Calculated properties

hexagonal La2O3 (P-3m1), interstitial H, charge +1 by r²SCAN -> Bader charge on a single O atom at 1.0 Å from the defect centre -1.38 e, Bader charge on a single O atom at 2.0 Å from the defect centre -1.38 e, average Bader charge of 2 La atoms 2.4 Å from the defect center 2.06 e, Bader charge on a single La atom at 2.9 Å from the defect centre 2.08 e, average Bader charge of 2 O atoms 2.9 Å from the defect center -1.37 e, Bader charge on a single La atom at 3.0 Å from the defect centre 2.09 e